* α-cristobalite SiO2(101) with a single-silanol density of 4.9 nm⁻², band of the O-H stretch of hydrogen-bonded OH bonded to Si (the 3rd highest in wavenumber of 4 such; one mode per cell) at the reacting site before the step Si-O-H* + HfCl4 → Si-O-HfCl3* + HCl (earlier: SiCl4 binds at O-H and loses Cl as HCl, then H2O replaces the grafted group's Cl with OH, releasing HCl (three times)), cell covering 1.6 square nanometres: r2SCAN+rVV10 (remark: such values missed their lab check in r2SCAN+rVV10; rough for a hydrogen-bonded group) anharmonic wavenumber estimated from a Morse potential 3264 cm⁻¹
* a-InGaZnO4 surface at a coverage of 6.9 OH/nm², band of the O-H stretch of weakly hydrogen-bonded OH bonded to Ga and In (one mode per cell) at the reacting site after the step O-H* + Si(OEt)4 → O-Si(OEt)3* + EtOH, cell covering 1.2 square nanometres: r2SCAN+rVV10 (remark: such values missed their lab check in r2SCAN+rVV10; one small patch, and a learned potential made the glass; the product may have lower forms; rough for a hydrogen-bonded group) anharmonic wavenumber estimated from a Morse potential 3541 cm⁻¹